Computed values

pristine m-HfO2(-111) after substitution of S for 5.3 O/nm² (periodic surface cell, 1.31 nm² in area) was studied in r2SCAN+rVV10 (remark: from a provisional projection), where its mean S-Hf ICOHP (added S bonded to 2 Hf) equals -5.11 eV and its mean S-Hf bond order ICOBI (added S bonded to 2 Hf) equals 0.97.